First-principles data

With r2SCAN+rVV10, we obtain for the reaction SiHCl(g) + H* → SiH2Cl* (insertion in a surface bond) at a surface C atom on 4H-SiC(000-1):H (cell cross-section 0.98 nm² parallel to the surface) (remark: not checked against measurements) an activation barrier (from the adsorbed state) of 0.89 eV, a transition-state energy (relative to the separated reactants) of 0.48 eV, a reverse barrier of 3.14 eV and an overall barrier (largest rise from any state to a later one) of 0.89 eV.
Calculations on Mo(CO)6 adsorbed on a full inhibitor layer of benzotriazole (bound by benzotriazole → C6H5N3*; 2.0 per nm²) on bare Mo(110) (1.54 nm² cell) with r2SCAN+rVV10 (remark: not checked against measurements) yield a molecular adsorption energy (negative if bound) of -0.63 eV.